Simulation summary

According to r2SCAN+rVV10//rev-vdW-DF2, the elementary step cyclo[CH2CH2CH2CHCH]* → cyclo[CH2CH2CHCHCH]* + H* on NiSi(010) with mixed Ni/Si termination (lattice setting b < a < c) (remark: not checked against measurements) has a reaction energy at infinite separation of the adsorbed species of 0.19 eV. According to RPBE//rev-vdW-DF2, AlH(CH3)Cl* dissociation to AlH(CH3)* + Cl* on the RuAl(110) surface exposing both Al and Ru (remark: this method puts whole depositions too far uphill) has a reaction energy at infinite separation of the adsorbed species of -0.07 eV. At the optB88-vdW//rev-vdW-DF2 level, the elementary step *SiClI3 → *SiI3 + *Cl on tetragonal-phase MoSi2(110) with mixed Mo/Si termination (remark: not checked against measurements) shows a reaction energy at infinite separation of the adsorbed species of -0.49 eV. At the r2SCAN+rVV10//rev-vdW-DF2 level, the reaction Zr(C2H5)I3* + H* → ZrI3* + C2H6* on Al-terminated D023-ZrAl3(110) (remark: this method puts whole depositions too far uphill) shows a reaction energy at infinite separation of the adsorbed species of 0.16 eV. At the RPBE//rev-vdW-DF2 level, the dissociation of adsorbed Si2H6 into adsorbed SiH3SiH2 and H on the Si-terminated C54-TiSi2(111) surface precovered with 1.7 C6H6/nm² (simulation cell of 1.82 nm² in the surface plane) (remark: not checked against measurements; an adsorbed state may be short-lived; it may split as it lands) shows a reaction energy at infinite separation of the adsorbed species of -0.16 eV. According to HSE06-D3(BJ)//r2SCAN+rVV10 with a ωB97M-V cluster correction, the reaction O-SiH2I* + OH → O-SiH2(OH)* + I (ligand's substitution by a radical; following O-H* + SiH2I2 → O-SiH2I* + HI; the grafted Si is bonded to one O of the surface) on α-cristobalite SiO2(101) with single silanols (one OH per surface Si) at 4.9 per nm² (1.63 nm² slab cell) (remark: not checked against measurements; the products apart lie too high, without the free I atom's spin-orbit coupling) has a net reaction energy including product desorption, from separated reactants to separated products of -2.21 eV and an E_des (product) of 0.24 eV. At the RPBE//r2SCAN+rVV10 level, the etch step (*N)(*O)2Si(NH2) + HF(g) + H2O(g) → (*O)2SiF(NH2) + *NH + H2O(g) (HF breaking the Si-N back bond, with H2O as the proton's relay) on amorphous Si2N2O with NH2, OH and NH surface densities of 1.7, 3.4 and 3.4 nm⁻², respectively (fourfold-coordinated Si, initially 1.63/1.64 Å from its O neighbors and 1.71/1.72 Å from its N neighbors, 1.72 Å bond dissociates, 1.18 nm² simulation cell) (remark: not checked against measurements; its edge-sharing tetrahedra may be unusually reactive; one patch of a glass that a learned potential made; one site of one small amorphous model; the surface is metastable, as it has a lower form) shows a reaction energy ΔEr (free reactants → free products) of -0.09 eV, a ΔE_rxn from isolated reactants to adsorbed products (before desorption) of -0.30 eV and an energy required to desorb the volatile reaction product of 0.21 eV. At the rev-vdW-DF2//r2SCAN+rVV10 level, the reaction CH3* + H* → CH4(g) (recombinative desorption) at two neighbouring rebonded atoms at a step's foot (Ge-CH3 and Ge-H) on otherwise clean Si(001)-(2×1) with rebonded SB step edges (4.73 nm² slab cell) (remark: not checked against measurements; a structure isn't fully relaxed; the steps were kept buckled, though a level form with spins is lower in some methods) shows a ΔE_rxn (adsorbed products, before desorption) of 0.78 eV. According to optB88-vdW//rev-vdW-DF2, the reaction MoCpN* + H* → MoN* + CpH* on Mo/N-terminated β-Mo2N(001) (remark: this method puts whole depositions too far uphill) has a reaction energy at infinite separation of the adsorbed species of 0.51 eV. According to RPBE//rev-vdW-DF2, the H-transfer step from adsorbed PH3 to the Rh(100) surface, PH3* → PH2* + H* (remark: not checked against measurements) has a reaction energy at infinite separation of the adsorbed species of -0.75 eV. According to r2SCAN on r2SCAN+rVV10 geometries, the reaction La-O + HCl → La-Cl + H-O of one molecule with one La-O bond in glassy La2Si2O7 (one site picked for a low TS, d(La–O) = 2.41 Å, CN(attacked La) = 7 O, CN(leaving O) = 1 Si + 2 La, angles to the bond at O = 97°, 121°) (remark: the same calculation in r2SCAN+rVV10 missed its lab check on reaction energies; a learned potential made the glass; other bonds change too; the search is unsure in glasses with a metal; the molecule falls apart with no barrier; the attacked bond doesn't fully break) has an energy of reaction from the separated gas molecule and glass, negative when energetically favored of -1.10 eV. At the RPBE//r2SCAN+rVV10 level, the etch step *NiI + *I → NiI2(g) (the Ni is an adatom, and takes I from the terrace) on Ni(111) with 1.2 I per nm² on its terrace (0.83 nm² cell) (remark: not checked against measurements; the open-shell product is less sure) shows an energy of reaction with the products at infinite separation of 2.16 eV and a reaction energy of the product desorption step of 2.43 eV. According to rev-vdW-DF2, the reaction Rh(CH2CHCH)* → Rh* + CH2CHCH* on Al/Rh-terminated RhAl(110) precovered with 11.9 Al per nm² (simulation cell of 1.01 nm² in the surface plane) (remark: this method puts whole depositions too far uphill) has a reaction energy at infinite separation of the adsorbed species of -0.45 eV. At the r2SCAN+rVV10//rev-vdW-DF2 level, the reaction Sc(N(CH3)2)* → Sc(CH3NCH2)* + H* on Sc/Si-terminated ScSi(010) (axes c < a < b) (remark: this method puts whole depositions too far uphill) shows a reaction energy at infinite separation of the adsorbed species of -0.51 eV. According to RPBE//r2SCAN+rVV10, the reaction AsH3(g) → AsH2* + H* (dissociative adsorption; AsH2 goes to the Al rest atom and H to the Al adatom) at an adatom and the nearest rest atom (bare Al and bare Al) on clean AlN(0001)-(2×2) surface with Al adatoms (periodic cell with a 1.00 nm² cross section) (remark: not checked against measurements; one fragment hasn't reached its own site; other bonds change too) has a reaction energy ΔE (separated reactants → product) of -1.43 eV. At the RPBE//rev-vdW-DF2 level, the elementary step Al(CH3)ClI* → Al(CH3)I* + Cl* on the Al/Cu-terminated η2-CuAl(001) surface, with cell axes ordered b < c < a (remark: this method puts whole depositions too far uphill) shows a reaction energy at infinite separation of the adsorbed species of 0.18 eV. At the HSE06-D3(BJ)//r2SCAN+rVV10 level, the ligand transfer F* + Hacac → acac* + HF, which hands acac to a top In atom (originally bonded to 3 O and 3 F) on fluorinated bixbyite In2O3(111) with 3.4 F/nm² (lateral cell area of 1.78 nm²) (remark: not checked against measurements; the ligand ends on another atom) shows a ΔE_rxn from the most strongly bound state found to the separated products of 1.12 eV. According to r2SCAN+rVV10, the reaction Zn-O + H2 → Zn-H + H-O of one molecule with one Zn-O bond in glassy InGaZnO4 (at one typical 2.05 Å bond of the attacked ZnO5 unit, leaving-group O attached to 2 In and 2 Zn, its other bonds at 94°, 101° and 118° to this one) (remark: this method missed its lab check on reaction energies; a learned potential made the glass; other bonds change too; the search is unsure in glasses with a metal; reducing the cations instead may be far more favourable) has an energy of reaction from the separated gas molecule and glass, negative when energetically favored of 1.24 eV. At the RPBE//r2SCAN+rVV10 level, the etch step ClF3(g) → ClF2 (on 3 Sr) + F (on 2 Sr) (ClF3 breaking its Cl-F bond) on SrO termination of the clean tetragonal SrTiO3(001) surface (lateral cell area of 1.21 nm²) (remark: not checked against measurements) shows a reaction energy relative to the separated reactants of -3.39 eV. According to HSE06-D3(BJ)//r2SCAN+rVV10, the reaction SiH2(g) → SiH2* (addition to dangling bonds; the Si atom bridges the two sites) at the two atoms of one dimer (bare Si and bare Si) on otherwise H-covered 2×1 surface of 3C-SiC(001) (1.52 nm² slab cell) (remark: not checked against measurements; a structure isn't fully relaxed) has an E(product, best site found) − E(separated reactants) of -4.12 eV. At the PBE0-D3(BJ) on r2SCAN+rVV10 geometries level, the reaction Si-O + HCl → Si-Cl + H-O of one molecule with one Si-O bond in glassy MgSiO3 (at a representative 1.73 Å Si–O bond, with the attacked Si coordinated by 4 O, and the leaving O by 2 Si and 1 Mg at 120° and 132° to that bond) (remark: the same calculation in r2SCAN+rVV10 missed its lab check on reaction energies; a learned potential made the glass; other bonds change too; the search is unsure in glasses with a metal; the molecule falls apart with no barrier) shows an energy of reaction from the separated gas molecule and glass, negative when energetically favored of 0.68 eV. According to optB88-vdW//rev-vdW-DF2, the dissociation of adsorbed Co(CH3N(CH2)CH2CH2N(CH3)CH3)Cl2 into adsorbed CoCl2 and adsorbed CH3N(CH2)CH2CH2N(CH3)CH3 on Co/Si-terminated CoSi2(110) (remark: this method puts whole depositions too far uphill) has a reaction energy at infinite separation of the adsorbed species of 0.01 eV. According to rev-vdW-DF2 on r2SCAN+rVV10 geometries, the reaction Ge-S + NH3 → Ge-NH2 + H-S of one molecule with one Ge-S bond in amorphous GeS2 (mean over 3 typical bonds) (remark: the same calculation in r2SCAN+rVV10 missed its lab check on reaction energies; a learned potential made the glass) has an energy of reaction from the separated gas molecule and glass, negative when energetically favored of 0.62 eV. At the rev-vdW-DF2 level, the surface reaction H2O* + O* → 2 OH* on an Ir(211) slab precovered with 9.1 O adatoms per nm² (simulation cell of 1.09 nm² in the surface plane) (remark: not checked against measurements; the layer rearranges into a higher form than its reference, and a lower one may exist; the layer has a lower arrangement that the search missed; the search may have missed a lower arrangement of the layer) shows a reaction energy at infinite separation of the adsorbed species of 0.07 eV. According to HSE06-D3(BJ)//r2SCAN+rVV10, the ligand transfer F* + Ga(NMe2)3 → NMe2* + GaF(NMe2)2, which hands NMe2 to a top Li atom (originally bonded to 5 F) on LiF(100) (1.18 nm² cell) (remark: not checked against measurements; the product has a lower form) has a reaction energy ΔE = E(separated products) − E(separated reactants) of 2.97 eV. At the optB88-vdW//rev-vdW-DF2 level, the splitting of Al(CH2CHCH2)Cl2* into AlCl2* and CH2CHCH2* on the NiAl(100) surface with aluminum as the outermost layer (remark: this method puts whole depositions too far uphill) shows a reaction energy at infinite separation of the adsorbed species of -0.39 eV. At the r2SCAN+rVV10 level, the etch step (*Br)3(*O)2(*OH)2La → the surface without it + LaBr3(g) (LaBr3 leaving; once the site has reacted with 3 HBr) on unfunctionalized hexagonal La2O3(0001) (lateral cell area of 1.20 nm²) (remark: not checked against measurements; other bonds change too) shows an energy of reaction with the products at infinite separation of 5.07 eV. According to rev-vdW-DF2, the reaction SiH4* → SiH3* + H* on Si-terminated PtSi(011) (axes b < a < c) precovered with 3.8 CH3 per nm² (simulation cell of 1.58 nm² in the surface plane) (remark: not checked against measurements) has a reaction energy at infinite separation of the adsorbed species of -1.24 eV. At the RPBE//rev-vdW-DF2 level, the dissociation of adsorbed HCOOH to adsorbed COOH and H on Ru(0001) with 2.5 preadsorbed acetylacetonate ligands per nm² (1.59 nm² cell, acac: acetylacetonate) (remark: not checked against measurements) shows a reaction energy at infinite separation of the adsorbed species of -1.52 eV. According to optB88-vdW//rev-vdW-DF2, the decomposition Al(CH3)ClI* → AlClI* + CH3* on θ-CuAl2(101) with Al/Cu termination (remark: this method puts whole depositions too far uphill) has a reaction energy at infinite separation of the adsorbed species of 0.22 eV. At the RPBE//rev-vdW-DF2 level, the reaction CH3CHCH2N(CH3)CH3* → CH3N(CH3)CH2CHCH2* + H* on Al-terminated Ni2Al3(10-11) (remark: not checked against measurements) shows a reaction energy at infinite separation of the adsorbed species of -0.07 eV. According to optB88-vdW//rev-vdW-DF2, the reaction SiH3Cl* → SiH2Cl* + H* on Si-terminated tetragonal WSi2(112) precovered with 8.0 Cl per nm² (1.24 nm² cell) (remark: not checked against measurements; the surface itself rearranges; the layer rearranges into a lower form than its reference; the layer rearranges into a higher form than its reference, and a lower one may exist; the layer has a lower arrangement that the search missed; may include a further rebuilding of the surface) has a reaction energy at infinite separation of the adsorbed species of 0.20 eV.